transition-state theory on rev-vdW-DF2//r²SCAN+rVV10 (no better than guessing on published processes) predicts that the initial uptake of tricarbonyl(trimethylenemethane)ruthenium after the inhibitor ethanol (100 Pa; a full layer wherever it stays) on clean Mo(110) vs. amorphous SiO2 with 4.1 OH/nm² (precursor at 10 Pa) (remark: this method missed its lab check on sticking probabilities; first steps on ideal surfaces, not a film's selectivity; one patch of a glass that a learned potential made; the reference surface relaxed to a lower form; the slab has a lower form; this approach missed its lab check on selectivity; uptake on Mo(110) is rough) has a log10 of the uptake rate on Mo(110) over that on SiO2 (150 °C) of -1.0.